DFT results

DFT-HSE06 predicts that an interfacial N dangling bond backed by three Ga, with F added, in SiO₂ on the polar faces of Al₀.₂₅Ga₀.₇₅N (distance from interface 2 1.1 Å, within Al₀.₂₅Ga₀.₇₅N, (0001̄) N-face in contact with SiO₂) (remark: one site in one model; shallow levels aren't counted; a lower structure may be missing; the passivant doesn't stay bonded at the defect; the defect moves or rebonds away from this site; the carrier is trapped on other atoms nearby) has a stable charge with the Fermi level at the VBM of Al0.25Ga0.75N of 1 e and a stable charge with the Fermi level at the CBM of Al0.25Ga0.75N of -2 e.
DFT-HSE06 gives an O vacancy with added NH near the interface of Al2O3 on Al0.25Ga0.75N(0001) (amorphous Al₂O₃ on Al₀.₂₅Ga₀.₇₅N(0001) (Ga face), interface no. 1, 0.8 Å from the interface into the Al₂O₃) (remark: one site in one model; shallow levels aren't counted) a stable charge with the Fermi level at the VBM of Al0.25Ga0.75N of 2 e and a stable charge with the Fermi level at the CBM of Al0.25Ga0.75N of 0.00 e.
TASK gives an N vacancy near the Si₃N₄/polar-Al₀.₂₅Ga₀.₇₅N interfaces (1.4 Å from interface 1 on the Al₀.₂₅Ga₀.₇₅N side, metal-face Al₀.₂₅Ga₀.₇₅N(0001) in contact with Si₃N₄) (remark: one site in one model; shallow levels aren't counted) a stable charge with the Fermi level at the VBM of Al0.25Ga0.75N of 3 e and a stable charge with the Fermi level at the CBM of Al0.25Ga0.75N of -1 e.